When Co2Sn3Pb (Fmm2, #42) (at a pressure of 6 GPa) is calculated with PET-OMat-S (machine-learned potential) (remark: without LO-TO splitting), the highest zone-center phonon frequency is 230 cm⁻¹. We ran DFT-r2SCAN on RaSr2Se3 (P-3m1, #164) ((11-20) biaxial strain, ε = +2%) (remark: without LO-TO splitting) and found that its highest zone-center phonon frequency is 175 cm⁻¹. We ran SevenNet-l3i5 (machine-learned potential) on NaCuSe (P-6m2, #187) (remark: without LO-TO splitting) and found that its highest zone-center phonon frequency is 212 cm⁻¹. We ran DFT-PBEsol on hexagonal close-packed lutecium ((11-20) biaxial strain, ε = +3%) (remark: without LO-TO splitting) and found that its highest zone-center phonon frequency is 112 cm⁻¹. When RbAgPbF6 (P312, #149) is calculated with DFT-r2SCAN (remark: without LO-TO splitting), the highest zone-center phonon frequency is 492 cm⁻¹. When MnRh2Al3 (P4/mmm, #123) ((001) biaxial strain, ε = -0.75%) is calculated with DFT-HSE06 (remark: without LO-TO splitting), the highest zone-center phonon frequency is 397 cm⁻¹. We ran DFT (LDA) on ZrCu2Ge (Fm-3m) (remark: without LO-TO splitting) and found that its highest zone-center phonon frequency is 199 cm⁻¹. When ordered LiSnBr0.5Cl2.5 (P1, #1) is calculated with DFT-r2SCAN (remark: without LO-TO splitting), the highest zone-center phonon frequency is 297 cm⁻¹. We ran DFT-HSE06 on silver aluminum diselenide (P3m1, #156) (+1.5% axial strain in the [1-100] direction) (remark: without LO-TO splitting) and found that its highest zone-center phonon frequency is 365 cm⁻¹. When PtNiCu2 (I4/mmm, #139) is calculated with vdW-DF2 (remark: without LO-TO splitting), the highest zone-center phonon frequency is 198 cm⁻¹. When Ba3HfZrTiO9 (P3m1) (+1% biaxial strain in the (0001) plane) is calculated with DFT-HSE06 (remark: without LO-TO splitting), the highest zone-center phonon frequency is 782 cm⁻¹. When NiAuTe (F-43m) is calculated with DFT-HSE06 (remark: without LO-TO splitting), the highest zone-center phonon frequency is 179 cm⁻¹. We ran DFT-HSE06 on Zr2Ir (I4/mmm, #139) (remark: without LO-TO splitting) and found that its highest zone-center phonon frequency is 255 cm⁻¹. We ran vdW-DF2 on KInH2F4 (I422, #97) (remark: without LO-TO splitting) and found that its highest zone-center phonon frequency is 1310 cm⁻¹. When ordered Ba0.25Sr0.75AgIn (Pm, #6) is calculated with PET-OMat-S (machine-learned potential) (remark: without LO-TO splitting), the highest zone-center phonon frequency is 126 cm⁻¹. We ran PET-OMat-S (machine-learned potential) on ordered MgMnSi0.75Ge0.25 (I4mm, #107) (remark: not the ground state; without LO-TO splitting) and found that its highest zone-center phonon frequency is 358 cm⁻¹.